wurtzite GaN, cobalt atom occupying a gallium lattice site, charge +1, spin 5/2, about C3v symmetry, nucleus: Ga with 4 N at 1.94 to 1.96 Å, 5.2 Å from the atom with the most spin by DD-PBE0 on HSE06 geometries (remark: the isotropic part lacks core polarization) -> ⁶⁹Ga isotropic hyperfine coupling -1.63 MHz, dipolar hyperfine coupling T(⁶⁹Ga) (A∥ = A_iso + 2T) 0.01 MHz
β-Ga2O3 [C2/m], Ti on Ga's site next to a vacancy of Ga, charge +1, spin 1/2, on the Ga site with 4 O at a mean 1.84 Å and the Ga site with 4 O at a mean 1.84 Å, about C2 symmetry, nucleus: Ga with 6 O at 1.92 to 2.10 Å, 1.99 Å from the atom with the most spin, mean of 4 alike by r2SCAN on HSE06 geometries (remark: the ground state is unsure; may be spin-contaminated; the isotropic part lacks core polarization; in a test radical the isotropic part was over 25% off the all-electron value) -> ⁶⁹Ga isotropic hyperfine coupling -86.0 MHz, dipolar hyperfine coupling T(⁶⁹Ga) (A∥ = A_iso + 2T) -0.88 MHz